Formula  Symmetry  Method  Average imaginary part of the interband relative permittivity (800–2500 nm)
Sc2ZrZn  Imm2  r²SCAN  33
Ca$_{3}$Ga$_{4}$Si$_{2}$  No. 12  r²SCAN  30
Ti2W2Mn  I4/mmm  r²SCAN  36
CaMnRhSi2  I-4m2  r²SCAN  25
Pd3Au3Al  Cmmm  r²SCAN  31
NdScGe  I4/mmm  r²SCAN  16
Ca2AgGa4Al3  P-4m2  r²SCAN  28
Sr2PdSn2  C2/m  r²SCAN  17
LaGa  No. 221  r²SCAN  38
Ti5Rh6Cu  Immm  r²SCAN  33
V$_{3}$Cr$_{4}$Mn  No. 123  r²SCAN  27
Ta$_{4}$NbGe$_{3}$  No. 140  r²SCAN  40
ZrNbAu  No. 129  r²SCAN  30
Ir2GaAl3  Pmc21  r²SCAN  11
Dy$_{5}$Si$_{3}$B  No. 193  r²SCAN  25
NiRhPt$_{2}$  No. 139  r²SCAN  74
NiPd$_{2}$Se$_{6}$  No. 12  r²SCAN+rVV10  21
AgAu2Zn3  Cmmm  r²SCAN  22
HfRh6Ge3P  P-6m2  r²SCAN  23
TbZnSn  No. 194  r²SCAN  18
La$_{2}$GaSe  No. 63  r²SCAN+rVV10  25
ErRhSi  No. 62  r²SCAN  28
TiPd$_{3}$In$_{2}$  No. 65  r²SCAN  36
GdCo2B2C  I4/mmm  r²SCAN  32